Computed values

Calculations on the (11-20) MgCd2O3 surface in P3m1, no. 156 (3.5 Å thin film) with r2SCAN yield an electron affinity (EA) of 3.57 eV.